ordered In₀.₆₂₅Al₀.₃₇₅As₀.₅Sb₀.₅ (R3m), Te substituting for Sb (site 4 of 4), on 1 of 12 sublattice sites | PBEsol (remark: doubtful: it relaxed to a cell whose proportions differ from the given one's by over 8%) | substitution energy E_sub: 0.21 eV
BaWO4 (C2/c), Mo substituting for W, 1 in 4 | LDA (remark: doubtful: it includes the strain energy of another functional's geometry) | substitution energy E_sub: 0.74 eV
ZrTiO4 (P2/c), Bi substituting for Zr, 1 in 4 | PBEsol | substitution energy E_sub: 7.98 eV
Ba₃Ga₂Al₃ (P6₃/mmc), Li substituting for Ga, on 1 of 8 sublattice sites | PET-OMAD-S (machine-learned potential) | substitution energy E_sub: 1.18 eV
HgAt₂ (P4₂/nmc), Li substituting for Hg, on 1 of 8 sublattice sites | r²SCAN+D3(BJ) | substitution energy E_sub: -1.05 eV
Ni₂AuSn₄ (R3̄m), Cd substituting for Au, on 1 of 4 sublattice sites | r2SCAN | substitution energy E_sub: 0.59 eV
FeSi-type ruthenium monosilicide, Cr substituting for Ru, on 1 of 16 sublattice sites | LDA | substitution energy E_sub: 0.85 eV
Zr₃Pt₄ (R3̄), Co substituting for Pt (site 1 of 3), on 1 of 16 sublattice sites | r2SCAN | substitution energy E_sub: 1.65 eV
AISe (R3̄m), Cl substituting for Se, on 1 of 26 sublattice sites | HSE06 (remark: doubtful: it includes the strain energy of another functional's geometry) | substitution energy E_sub: -1.20 eV
YCu₃Al₂ (Cmcm), Zr substituting for Y, on 1 of 4 sublattice sites | r2SCAN | substitution energy E_sub: 0.78 eV
W₂RuNi (P4/mmm), Cu substituting for Ru, on 1 of 8 sublattice sites | LDA (remark: doubtful: it includes the strain energy of another functional's geometry) | substitution energy E_sub: 0.84 eV
WP2 (Cmc21), Fe substituting for W, 1 in 12 | HSE06 | substitution energy E_sub: 1.51 eV
fluorite-type PtIn₂, Cd substituting for In, on 1 of 16 sublattice sites | PET-MAD-S 1.6 (machine-learned potential) | substitution energy E_sub: 0.40 eV
BiAlO₃ (P4mm), Ti substituting for Al, on 1 of 8 sublattice sites | GAM (remark: doubtful: it includes the strain energy of another functional's geometry) | substitution energy E_sub: 0.08 eV
LaCoC₂ (Amm2), Ni substituting for Co, on 1 of 8 sublattice sites | PBEsol | substitution energy E_sub: -0.11 eV
Sr₂CuNi₃Sb₄ (C222), Pt substituting for Ni (5-fold site), on 1 of 9 sublattice sites | LDA (remark: doubtful: it includes the strain energy of another functional's geometry) | substitution energy E_sub: -0.47 eV
V₅As₃ (C2/c), Si substituting for As (next to 2 As and 8 V), on 1 of 12 sublattice sites | PBEsol | substitution energy E_sub: -1.09 eV
Ge7Si3 (I-4m2), In substituting for Ge (site 3 of 4), 1 in 21 | PBEsol | substitution energy E_sub: 0.85 eV
Cu3AsS4 (P-43m), Co substituting for Cu, 1 in 12 | BEEF-vdW (remark: doubtful: it includes the strain energy of another functional's geometry) | substitution energy E_sub: 0.11 eV
ordered Cd₀.₂Zn₀.₈O (I4̄m2), Cu substituting for Cd, on 1 of 5 sublattice sites | HSE06 (remark: doubtful: it includes the strain energy of another functional's geometry) | substitution energy E_sub: 1.12 eV
Ti₃MoGa₂ (P4/mmm), In substituting for Ga, on 1 of 8 sublattice sites | PET-OMat-S (machine-learned potential) | substitution energy E_sub: 0.73 eV
La3BiO6 (R-3), Lu substituting for La, 1 in 12 | PET-OMat-S (machine-learned potential) | substitution energy E_sub: -0.10 eV
Hf₅Ge₃ (P6₃/mcm), Pb substituting for Hf (8-fold site), on 1 of 20 sublattice sites | r2SCAN (remark: doubtful: two programs disagree under PBEsol) | substitution energy E_sub: 3.41 eV
MgB7 (C2/m), N substituting for B (site 2 of 5), 1 in 56 | PET-OMat-S (machine-learned potential) | substitution energy E_sub: -0.46 eV